| formula | symmetry | case | functional | result |
|---|---|---|---|---|
| orthorhombic Zn$_5$S$_4$Te | Imm2, orthorhombic | - | PBEsol | bulk modulus B$_0$ 71 GPa |
| tetragonal WPtAl$_2$ | P4/mmm, tetragonal | - | PBEsol | ρ$_{0λ}$ averaged over transport directions 8.787 10⁻¹⁶ Ω m²; resistivity–mean free path product in the basal plane 9.686 10⁻¹⁶ Ω m²; ρ$_0$ × λ (∥ c) 7.411 10⁻¹⁶ Ω m²; ν$_{VRH}$ 0.314; longitudinal acoustic velocity (polycrystalline average) 5.068 km/s; transverse acoustic velocity v$_T$ in polycrystalline form 2.639 km/s |
| monoclinic Ca$_3$S$_2$BrCl | Cm, monoclinic | - | DD-RSH-CAM+SOC | theoretical E$_g$ 5.45 eV |
| ZrGa2-type TiAl$_2$ | - | - | mBEEF | near-Fermi-level density of states (DOS, window half-width ≈ 0.2 eV) 0.400 states/eV per atom |
| BaAl2Se4 | I4/m | - | PBEsol | cell volume per atom 27.2 Å3/atom |
| Cu2AgNi3O6 | C2/m | - | SevenNet-l3i5 (machine-learned potential) | highest Γ-point phonon frequency of the simulation cell 450.6 cm^-1 |
| rhombohedral RhAl$_3$S$_6$ | R$\bar{3}$, rhombohedral | -0.8% uniaxial strain along [0001] | PBEsol | frequency of the lowest Γ-point optical mode (negative values denote imaginary frequencies) 142.7 cm^-1 |
| tetragonal AlYPd$_2$ | P4/mmm, tetragonal | - | HSEsol | theoretical E$_g$ 0.00 eV |